Calculated properties

amorphous phase of InGaZnO4 (270 K/ps quench), O atom (bonded to 1 In, 1 Ga and 1 Zn; 4.00 Å from the defect) at interstitial H (charge +1; as a hydroxyl; nearest metals Ga at 2.3 Å, Zn at 2.5 Å, Zn at 2.7 Å, In at 2.8 Å and In at 3.5 Å) / HSE06 on r2SCAN geometries (remark: such values missed their lab check; a learned potential made the glass; includes a lasting rearrangement of the glass) / oxygen-17 quadrupolar coupling C_Q: 6.19 MHz
amorphous indium gallium zinc oxide with an atomic ratio of In:Ga:Zn = 2:1:2, O atom (bonded to 1 In, 2 Ga and 1 Zn; to 2 Ga and 1 Zn without the defect; 3.94 Å from the defect) at interstitial H (charge -1; as a hydroxyl; nearest metals Zn at 2.3 Å, In at 2.5 Å, Zn at 2.5 Å, In at 2.6 Å and Ga at 2.7 Å) / LAK on r2SCAN geometries (remark: such values missed their lab check; a learned potential made the glass; it may ionize in a larger cell; metals trap two of the electrons, and in HSE06 such forms are almost never as stable as charge +1; includes a lasting rearrangement of the glass) / oxygen-17 quadrupolar coupling C_Q: 2.19 MHz
amorphous In-Zn oxide (In:Zn = 1:2), O atom (bonded to 1 In and 3 Zn at 1.93 to 2.16 Å), defect-free, quenched sample 1 / LAK on r2SCAN geometries (remark: such values missed their lab check; a learned potential made the glass) / oxygen-17 quadrupolar coupling C_Q: -2.15 MHz
non-crystalline In-Zn oxide of metal composition In:Zn = 1:1, O atom (bonded to 2 In and 2 Zn at 1.90 to 2.24 Å), pristine, quenched model 3 / r²SCAN (remark: such values missed their lab check; a learned potential made the glass) / oxygen-17 quadrupolar coupling C_Q: -1.60 MHz / asymmetry ηQ of the quadrupole coupling tensor: 0.57
non-crystalline In-Ga oxide of metal composition In:Ga = 3:1, O atom (bonded to 2 In and 1 Ga at 1.85 to 2.17 Å), pristine, quenched model 1 / r²SCAN (remark: such values missed their lab check; a learned potential made the glass) / oxygen-17 quadrupolar coupling C_Q: 4.27 MHz / asymmetry ηQ of the quadrupole coupling tensor: 0.28
amorphous In-Ga-Zn oxide (In:Ga:Zn = 2:1:1), O atom (of a hydroxyl; neighbours In at 2.13 Å (which has 5 O), In at 2.13 Å (6 O), In at 2.53 Å (3 O); H at 1.005 Å; 1.0 Å from the defect) at interstitial H (charge -1; as a hydroxyl; nearest metals In at 2.6 Å, In at 2.6 Å, Ga at 2.6 Å, In at 3.0 Å and In at 3.1 Å) / HSE06 on r2SCAN geometries (remark: such values missed their lab check; a learned potential made the glass; it may ionize in a larger cell; metals trap two of the electrons, and in HSE06 such forms are almost never as stable as charge +1; includes a lasting rearrangement of the glass) / oxygen-17 quadrupolar coupling C_Q: -3.96 MHz / asymmetry ηQ of the quadrupole coupling tensor: 0.52
amorphous indium gallium zinc oxide with an atomic ratio of In:Ga:Zn = 1:3:6, O atom (bonded to 2 In and 2 Zn; 2.83 Å from the defect) at an O vacancy (charge +2; the missing O was bonded to 4 Zn; nearest metals Zn at 2.2 Å, Zn at 2.3 Å, Zn at 2.5 Å, Zn at 2.6 Å and Zn at 2.7 Å) / HSE06 on r2SCAN geometries (remark: such values missed their lab check; a learned potential made the glass) / oxygen-17 quadrupolar coupling C_Q: 2.70 MHz
amorphous In-Ga-Zn oxide (In:Ga:Zn = 1:1:2), O atom (bonded to 1 Ga and 2 Zn; 3.96 Å from the defect) at an O vacancy holding one H (charge +1; as H on metal; the missing O was bonded to 1 In, 1 Ga and 2 Zn; nearest metals In at 2.0 Å, Zn at 2.3 Å, Zn at 2.4 Å, Ga at 2.7 Å and Zn at 3.5 Å) / HSE06 on r2SCAN geometries (remark: such values missed their lab check; a learned potential made the glass; includes a lasting rearrangement of the glass) / oxygen-17 quadrupolar coupling C_Q: 5.06 MHz
Ga2O3 with an amorphous structure, O atom (bonded to 3 Ga; 3.36 Å from the defect) at interstitial H (charge -1; as a hydroxyl; nearest metals Ga at 2.3 Å, Ga at 2.5 Å, Ga at 2.6 Å, Ga at 2.9 Å and Ga at 3.2 Å) / r²SCAN (remark: such values missed their lab check; a learned potential made the glass; metals trap two of the electrons, and in HSE06 such forms are almost never as stable as charge +1; includes a lasting rearrangement of the glass) / oxygen-17 quadrupolar coupling C_Q: 5.75 MHz / asymmetry ηQ of the quadrupole coupling tensor: 0.51
amorphous indium gallium zinc oxide with an atomic ratio of In:Ga:Zn = 3:1:2, O atom (bonded to 2 In and 1 Ga; 3.01 Å from the defect) at an O vacancy (charge +2; the missing O was bonded to 3 In; nearest metals In at 2.1 Å, In at 2.2 Å, In at 2.6 Å, In at 2.7 Å and Zn at 3.6 Å) / r²SCAN (remark: such values missed their lab check; a learned potential made the glass; the sign means little, as η is near 1) / oxygen-17 quadrupolar coupling C_Q: 5.63 MHz / asymmetry ηQ of the quadrupole coupling tensor: 0.96
amorphous indium gallium zinc oxide with an atomic ratio of In:Ga:Zn = 5:1:6, O atom (bonded to 2 In and 2 Zn; 3.01 Å from the defect) at an O vacancy holding one H (charge -1; as H on metal; the missing O was bonded to 1 In and 3 Zn; nearest metals Zn at 1.6 Å, Zn at 1.8 Å, In at 2.0 Å, Zn at 2.2 Å and Zn at 3.1 Å) / r²SCAN (remark: such values missed their lab check; a learned potential made the glass; it may ionize in a larger cell; metals trap two of the electrons, and in HSE06 such forms are almost never as stable as charge +1) / oxygen-17 quadrupolar coupling C_Q: 2.12 MHz / asymmetry ηQ of the quadrupole coupling tensor: 0.41
non-crystalline In-Ga oxide of metal composition In:Ga = 1:1, O atom (bonded to 3 In and 1 Ga at 1.83 to 2.58 Å), pristine, quenched model 3 / HSE06 on r2SCAN geometries (remark: such values missed their lab check; a learned potential made the glass) / oxygen-17 quadrupolar coupling C_Q: -3.34 MHz
amorphous In-Zn oxide (In:Zn = 2:1), O atom (of a hydroxyl; neighbours In at 2.19 Å (which has 7 O), In at 2.29 Å (4 O), In at 2.43 Å (5 O); H at 1.000 Å; 1.0 Å from the defect) at interstitial H (charge -1; as a hydroxyl; nearest metals In at 2.5 Å, Zn at 2.6 Å, In at 2.7 Å, In at 2.9 Å and In at 2.9 Å) / HSE06 on r2SCAN geometries (remark: such values missed their lab check; a learned potential made the glass; it may ionize in a larger cell; metals trap two of the electrons, and in HSE06 such forms are almost never as stable as charge +1; includes a lasting rearrangement of the glass) / oxygen-17 quadrupolar coupling C_Q: -4.59 MHz / asymmetry ηQ of the quadrupole coupling tensor: 0.26
In2O3 with an amorphous structure, O atom (bonded to 4 In at 2.10 to 2.22 Å), pristine, quenched model 3 / r2SCAN with semicore states (remark: such values missed their lab check; a learned potential made the glass) / oxygen-17 quadrupolar coupling C_Q: 1.92 MHz
amorphous In-Zn oxide (In:Zn = 1:3), O atom (bonded to 3 In; to 4 In without the defect; 2.80 Å from the defect) at an O vacancy (charge +2; the missing O was bonded to 4 In; nearest metals In at 2.2 Å, In at 2.5 Å, In at 2.6 Å, In at 2.6 Å and Zn at 2.9 Å) / HSE06 on r2SCAN geometries (remark: such values missed their lab check; a learned potential made the glass) / oxygen-17 quadrupolar coupling C_Q: -3.66 MHz
amorphous indium gallium zinc oxide with an atomic ratio of In:Ga:Zn = 1:1:4, O atom (bonded to 1 In and 3 Zn; 3.20 Å from the defect) at interstitial H (charge +1; as a hydroxyl; nearest metals Zn at 2.5 Å, In at 2.6 Å, Ga at 2.7 Å, In at 2.8 Å and Zn at 2.9 Å) / HSE06 on r2SCAN geometries (remark: such values missed their lab check; a learned potential made the glass) / oxygen-17 quadrupolar coupling C_Q: 2.85 MHz